Calculations on an In atom (bonded to 6 O at 2.12 to 2.65 Å) in amorphous In-Ga oxide (In:Ga = 2:1) (defect-free, quenched sample 8) with LAK on r²SCAN geometries (remark: such values missed their lab check, which had only other elements; a learned potential made the glass) yield a quadrupole coupling constant C_Q of ¹¹⁵In of -248 MHz. With r2SCAN, we obtain for an In atom (bonded to 5 O; 3.69 Å from the defect) at interstitial H (charge -1; as H on metal; nearest metals In at 1.8 Å, In at 1.9 Å, In at 2.9 Å, In at 3.2 Å and In at 3.3 Å) in amorphous InGaO_x (In/Ga = 3/1) (remark: such values missed their lab check, which had only other elements; a learned potential made the glass; usually not the lowest form at this charge) a quadrupole coupling constant C_Q of ¹¹⁵In of 260 MHz and a quadrupole asymmetry parameter η of 0.74. Calculations on an In atom (bonded to 5 O at 2.10 to 2.21 Å) in amorphous In-Zn oxide (In:Zn = 5:1) (defect-free, quenched sample 6) with LAK on r²SCAN geometries (remark: such values missed their lab check, which had only other elements; a learned potential made the glass) yield a quadrupole coupling constant C_Q of ¹¹⁵In of 131 MHz. Calculations on an In atom (bonded to 6 O; 3.97 Å from the defect) at an O vacancy with one H 4.2 Å away (charge -1; as H on metal; the missing O was bonded to 2 In and 2 Ga; the metals nearest to the vacant site are In at 1.6 Å, Zn at 1.8 Å, Ga at 1.9 Å, Ga at 3.1 Å and Ga at 3.6 Å) in a-In–Ga–Zn–O with cation ratio In:Ga:Zn = 2:3:1 with LAK on r²SCAN geometries (remark: such values missed their lab check, which had only other elements; a learned potential made the glass; it may ionize in a larger cell; metals trap two of the electrons, and in HSE06 such forms are almost never as stable as charge +1) yield a quadrupole coupling constant C_Q of ¹¹⁵In of -215 MHz.